Simulation summary

We ran DFT-LDA on LaBiO4 [C2/c] and found that its hole mass (harmonic mean over directions) is 2.345 m_e.
We ran GGA-PBEsol on SnSi7GeC [Cm, #8] and found that its formation energy is 0.2 eV/atom.
We ran GGA-PBEsol on FeCoPtNi5 [P4/mmm] and found that its density of states within about 0.4 eV of the Fermi level is 1.150 states/eV per atom, its spin polarisation near the Fermi level is -53.77 % and its largest spin moment on one atom is 2.843 μB.
We ran DFT-LDA on a (010)-oriented surface of TiAl2 [Pmmn, #59] (5.6 Å thin film) (remark: doubtful: it includes the strain energy of another functional's geometry) and found that its surface energy is 1.8 J/m2.
We ran BEEF-vdW on a (0001) film of Ti6Bi2N (about 14 Å thick (on the ordered crystal's own axes), with Sb for the outermost Bi) and found that its magnetic moment is 0.2 μB/atom.
We ran SCAN+rVV10 on a (100)-oriented surface of PbO2 [Pnnm, #58] (12.5 Å thin film) (remark: doubtful: it includes the strain energy of another functional's geometry) and found that its surface energy is 1.1 J/m2.
We ran HSE12s on a neutral Al vacancy in BaGaAl [P3m1] (54-atom cell) and found that its density of states within about 0.4 eV of the Fermi level is 0.524 states/eV per atom.
When In6Al2Sb5PAs2 [Imm2] is calculated with PET-OMAD-S+D3(BJ) (machine-learned potential), the formation energy is 0.0 eV/atom.
We ran BLYP on Mn4Co3Ni [Fmm2, #42] and found that its density of states within about 0.4 eV of the Fermi level is 1.285 states/eV per atom.
We ran r²SCAN on Co3Ni8 [C2/m, #12] and found that its lowest optical phonon at the zone centre (negative if imaginary) is 117.8 cm⁻¹.
When W2Pt6Cu3Ag [I4mm, #107] is calculated with OFR2, the density of states within about 0.4 eV of the Fermi level is 0.634 states/eV per atom.
When an atomically thin sheet of RaGa2Br6 [R3, #146] (1-layer-thick film) is calculated with mTASK (remark: doubtful), the electron effective mass is 3.30 m_e.
When In_i[0] in Cu4In3GaO8 [P2/m, #10] (32 atoms per supercell, pure elements as reference) is calculated with GGA-PBEsol, the formation energy is 2.5 eV.
We ran r²SCAN on a neutral Ru-on-Pt antisite in RuPt2 [I4/mmm] (27-atom cell, Ru-rich) and found that its formation energy is -0.2 eV.
We ran GGA-PBEsol on Pb substituting for Al in Ti2IrPtCu2Al2 [P-4m2] (1 in 8) and found that its substitution energy is 2.1 eV.
We ran GGA-PBEsol on the (10-10) surface of Zr2Ta3Ir [P63/mmc] (4.8 Å film) and found that its work function is 3.9 eV.
We ran MACE-MPA-0 (machine-learned potential) on BaSrTiS4 [I4mm, #107] and found that its volume is 25 Å³/atom.
We ran GGA-PBEsol on v_La[0] (6-fold site) in La5GaAl2 [I4/mcm, #140] (32 atoms/cell) and found that its density of states within about 0.4 eV of the Fermi level is 1.057 states/eV per atom.
We ran r²SCAN on Ge_Ga (site 5 of 5) in Ga5Al2Sb7 [Cm, #8] (sublattice concentration 1/15) (remark: doubtful: it includes the strain energy of another functional's geometry) and found that its substitution energy is 1.2 eV.
When the (110) surface of Ir3PtAl4 [P4/mmm] (10.3 Å film) is calculated with r2SCAN+SOC, the density of states within about 0.2 eV of the Fermi level is 0.400 states/eV per atom.
When v_Cr[0] (site 1 of 3) in pseudo-hollandite TlCr5S8 (28 atoms/cell) is calculated with HSE (remark: not the ground state), the computed widest gap near the Fermi level is 0.576 eV, the computed gap between filled and empty levels is 0.000 eV, the net spin moment of the cell is 24 μB and the largest spin moment on one atom is 3.096 μB.
When a neutral Al-on-Rh antisite in Mg2RhAl3 [P63/mmc] (36-atom cell) is calculated with HSE, the density of states within about 0.4 eV of the Fermi level is 0.279 states/eV per atom.
When BaSeS [Cc, #9] is calculated with optB88-vdW, the formation energy is -1.6 eV/atom.
When a (110)-oriented surface of ordered InP0.5Sb0.5 [Amm2, #38] (6.4 Å thin film) is calculated with N12, the work function is 4.0 eV.